HSE gives a β-potassium tetrahydroborate(001) slab (13.0 Å thick layer) a surface energy of 0.11 J/m².
SevenNet-l3i5 (machine-learned potential) gives a neutral phosphorus vacancy (V_{P}) in InKP (space group C2/m) (36-atom cell, μi = μi(pure element)) a defect formation energy of 1.12 eV.
v2-sregTM predicts that the (110) surface of Sc3Te2Se2 (space group C2/m) (11.1 Å film) has a work function of 4.22 eV.
HSE03 predicts that Co substituting for Ru (next to 7 Ru and 6 Si) in Ru5Si3 (space group Pbam) (1 in 20) has a DOS within ~0.4 eV of EF of 0.462 states/eV per atom.
r²SCAN predicts that a (001)-oriented film of RuY3Ba (ca. 13 Å thick, in the ordered crystal's own setting, outermost Ba sites occupied by Ca) has a net magnetic moment μ of 0.07 μB/atom.
r²SCAN predicts that Ir3Te2 (space group R32) has a cell parameter a of 6.608 Å, a cell length c of 7.969 Å, a theoretical density of 13.75 g/cc, an average nearest-neighbor distance of 2.589 Å and a mean Te–neighbor distance (6 nearest neighbors) of 2.645 Å.
r²SCAN predicts that Ga2AlAs3 (space group C2221) has a cell parameter a of 5.674 Å, a cell length b of 16.99 Å and a cell length c of 5.676 Å.
WC gives Pb4MgSe5 (space group C2/m) (remark: doubtful: it includes the strain energy of another functional's geometry) a heat of formation of -0.74 eV atom⁻¹.
mBEEF predicts that a tungsten dopant on a vanadium site (W_{V}) in MoV2B6 (space group P6/mmm) (substitution level 1/6) (remark: doubtful: it includes the strain energy of another functional's geometry) has a substitutional energy of 2.10 eV.
HSE predicts that a tin dopant on an arsenic site (Sn_{As}) (next to 1 As and 3 Re) in Re3As7 (space group Im-3m) (substitution level 1/28) (remark: doubtful: it includes the strain energy of another functional's geometry) has a substitutional energy of -0.20 eV.
r²SCAN predicts that a neutral oxygen vacancy (V_{O}) (next to 2 Ta) in Ta2FeBa3O9 (space group P-3m1) (30-site supercell) has a DOS within ~0.4 eV of EF of 0.128 states/eV per atom, a degree of spin polarisation around EF of -55.76 %, a M_tot per cell of 7.613 μ_B and a highest spin moment of any atom of 3.556 μ_B.
HISS predicts that a BiMoF6(10-10) slab (space group R-3) (4.9 Å thick layer) has a calculated electronic band gap of 4.10 eV.
r2SCAN+D3(BJ)-ATM+SOC predicts that Rb2NaIrBr6 (space group P-3m1) (remark: doubtful: it includes the strain energy of another functional's geometry) has a heat of formation of -1.49 eV atom⁻¹.
r²SCAN gives a zinc dopant on a gallium site (Zn_{Ga}) in Al4GaAs2Sb3 (space group I-4m2) (substitution level 1/5) a substitutional energy of 0.66 eV.
r²SCAN gives Pt4S2Se3Te3 (space group Cm) a DOS within ~0.4 eV of EF of 0.306 states/eV per atom.
BEEF-vdW predicts that Co substituting for Bi in GeBi2Te4 (space group R-3m) (1 in 8) has a substitutional energy of 1.42 eV.